Computed values

crystal & symmetry & case & functional & a-axis lattice constant [Å] & b-axis lattice constant [Å] & lattice parameter c [Å] & mean distance between the dopant and its 4 nearest neighbours [Å] & relative change in mean atomic volume [%] \\
\hline
Ge7Si5 & No. 5 & gallium on the silicon site (next to 2 Ge and 2 Si), 20% Ga-doped & r2SCAN meta-GGA & 12.48 & 5.615 & 7.889 & 2.421 & 1.405 \\